{"formula": "monoclinic V2Mo5", "sg": "C2/m, #12", "xc": "DFT-PBEsol", "lowest ω_opt(Γ) (< 0 if imaginary) [cm⁻¹]": 141.9}
{"formula": "orthorhombic SrCaMg2Zn2Ge4", "sg": "C222, #21", "xc": "DFT (r2SCAN)", "V/N [Å3/atom]": 21.1}
{"formula": "CaFe7O12", "sg": "Im-3", "xc": "optPBE-vdW", "remark": "not the ground state", "reflectivity at 589 nm [%]": 35.76, "refractive index n (λ = 589 nm)": 2.635, "extinction coefficient κ (λ = 589 nm)": 1.787, "refractive index n (λ = 193 nm)": 1.315, "extinction coefficient κ (λ = 193 nm)": 1.467}
{"formula": "tetragonal TiPt8", "sg": "I4/mmm, #139", "case": "+1% uniaxial strain along [001], other dimensions held", "xc": "DFT-PBEsol", "DOS near EF (about ±0.2 eV) [states/eV per atom]": 0.922, "strain energy per atom [meV per atom]": 1.640, "uniaxial stress (+ tensile, − compressive) [GPa]": 3.584}